Calculated properties

Calculations on a palladium-for-aluminum substitution (Pd_Al) (next to 5 Al and 6 Cu) in η2-AlCu (1 out of 15) with HSE06 yield a density of states within about 0.4 eV of the Fermi energy of 0.189 states/eV per atom.

Calculations on the (110) surface of ZnGeN2 (space group I-42d) (4.8 Å film) with r2SCAN yield an electron affinity χ of 4.32 eV.

With DD-PBE0+SOC, we obtain for an aluminum-for-gallium substitution (Al_Ga) (site 1 of 3) in InGa5P6 (space group #25) (5% Al doping) (remark: doubtful: differences from other cells or methods may come from unequal k-meshes, smearings or other settings) a calculated widest DOS gap near the Fermi level EF of 2.041 eV and a calculated energy gap between occupied and unoccupied states of 2.041 eV.

Calculations on LaRu2Sb2 (space group Fmmm) with TM yield a density of states within about 0.4 eV of the Fermi energy of 0.521 states/eV per atom.

Calculations on ferrous pseudobrookite (FeTi2O5) with HLE16 yield a largest single-site spin moment (m_max) of 3.692 μB.

Calculations on Li12TaBi3O16 (space group #160) with HSE06 yield a ΔEf of -1.77 eV atom⁻¹.

With r2SCAN, we obtain for a gold-for-aluminum substitution (Au_Al) in γ′-trinickel aluminide (1 out of 8) a density of states within about 0.4 eV of the Fermi energy of 0.719 states/eV per atom, a spin polarization near the Fermi level of -53.85 % and a largest single-site spin moment (m_max) of 0.402 μB.

Calculations on the (0001) surface of CoTiO3 (space group R-3) (13.8 Å film) with PBEsol yield a density of states within about 0.2 eV of the Fermi energy of 0.693 states/eV per atom, a spin polarization near the Fermi level of -100 % and a largest single-site spin moment (m_max) of 2.540 μB.

With HSE06, we obtain for the (11-20) surface of Ca2Ni3CuSi2 (space group P3m1) (7.9 Å film) a vacuum work function of 3.87 eV.

Calculations on Ti2Pd2In(1 0 0) (space group #127) (11.0 Å thick film) with PBEsol yield a calculated band gap of 0.00 eV.

With PBEsol, we obtain for TlSe-type thallium indium telluride(1 0 1) (space group #140) (10.8 Å thick film) an electron affinity χ of 4.14 eV.

With HSE06, we obtain for a (1 0 1) slab of C3A (Ca3Al2O6) (space group #139) (10.8 Å thick film) a calculated band gap of 4.12 eV.

With rev-vdW-DF2, we obtain for a neutral phosphorus vacancy (V_P) (site 4 of 5) in B6P5As (space group #8) (24-atom supercell, referenced to the pure elements) (remark: doubtful: it includes the strain energy of another functional's geometry) an E_form of 4.99 eV.

Calculations on Hf3PdNi2Al3 (space group P-62m) with HSE06 yield a density of states within about 0.2 eV of the Fermi energy of 0.255 states/eV per atom.

With r2SCAN, we obtain for a cadmium-for-zinc substitution (Cd_Zn) (site 2 of 3) in Sr2AuZn4Sn3 (space group #21) (1 out of 12) an a-axis lattice constant of 6.365 Å, a length of lattice vector b of 6.375 Å, a c-axis lattice parameter of 11.50 Å, an average nearest-neighbor distance at the 4-coordinate dopant site of 2.846 Å and a relative variation of the volume per atom of 1.328 %.

With EAM (force field), we obtain for AgCu7 (space group #123) a C44 of 71.66 GPa, a Poisson's ratio (Voigt–Reuss–Hill average) of 0.348, a polycrystalline longitudinal sound velocity of 4.740 km s⁻¹, a transverse acoustic velocity vT in polycrystalline form of 2.287 km s⁻¹ and an elastic Debye temperature θD of 329.3 K.

Calculations on RbNbCl6(11-20) (space group #166) (19.2 Å thick film) with HSE06 yield an average nearest-neighbor distance ⟨dNN⟩ of 2.487 Å, a slab thickness d between the centres of the outermost atoms of 18.32 Å and a min. internuclear distance of 2.326 Å.

Calculations on Fe2Pt2Ni7 (space group #12) with MACE-MPA-0 (machine-learned potential) yield a ΔEf of -0.08 eV atom⁻¹.

Calculations on Mn3GeC (space group #140) with PBEsol (remark: doubtful) yield a density of states within about 0.4 eV of the Fermi energy of 0.652 states/eV per atom, a spin polarization near the Fermi level of -1.06 % and a largest single-site spin moment (m_max) of 1.727 μB.

Calculations on VMn5Ga4 (space group #123) with PET-OMat-S (machine-learned potential) yield a shear modulus (VRH average) of 52.13 GPa, an aggregate Young's modulus Y (VRH) of 132.8 GPa, a C11 of 199.7 GPa, a C12 of 59.03 GPa, a C13 of 79.21 GPa and a C33 of 97.60 GPa.

With rSCAN, we obtain for ZnAl4As4Se (space group #160) a conduction-band effective mass of 0.34 m_0.

Calculations on Mg2Al3B10 (space group P6/mmm) with vdW-DF yield a density of states within about 0.4 eV of the Fermi energy of 0.100 states/eV per atom.

Calculations on BaZn(11-20) (space group #194) (11.5 Å thick film) with HSE06 yield a calculated band gap of 0.00 eV.

With vdW-DF2, we obtain for ScAg3Zn8 (space group P3m1) (remark: doubtful) a mixing enthalpy with respect to P63/mmc ScZn2 and P63/mmc AgZn2 of -22.83 meV per atom.

Calculations on an antimony-for-silicon substitution (Sb_Si) in Heusler Co2FeSi (1 out of 8) with PBEsol (remark: doubtful) yield a spin polarization near the Fermi level of -66.10 %.

With r²SCAN+D3(BJ), we obtain for a 2D form of Sn3S3Se2Te (space group #8) (2L) (remark: doubtful: the smearing may have much effect on the result) an electron affinity χ of 5.76 eV.

With HSE06, we obtain for an arsenic-for-phosphorus substitution (As_P) (6-fold site) in In2PSb (space group #2) (1 out of 9) a density of states within about 0.4 eV of the Fermi energy of 0.249 states/eV per atom.

With PBEsol, we obtain for CdZn2HgSe3Te (space group Cm) an avg. distance from Hg to its 4 NNs of 2.689 Å and an avg. distance from Zn to its 4 NNs of 2.507 Å.

With MACE-MPA-0 (machine-learned potential), we obtain for Ni6SnTeSe(1 0 0) (space group #107) (7.4 Å thick film) an E_surf of 1.16 J/m².

With N12, we obtain for a thin (100)-oriented layer of TaGa2Al (approximately 11 Å in thickness, {110}-oriented in the parent tetragonal frame, tin in place of the outermost aluminum) a density of states within about 0.2 eV of the Fermi energy of 0.422 states/eV per atom.

With HSEsol, we obtain for BaCu2Te2(0 1 0) (space group #62) (4.4 Å thick film) a calculated min. direct gap of 2.108 eV.

Calculations on a neutral native gallium interstitial (Ga_i) in Ca2Ir4Ga3Sn (space group #115) (periodic cell with 30 atoms) with PBEsol yield a density of states within about 0.4 eV of the Fermi energy of 0.411 states/eV per atom.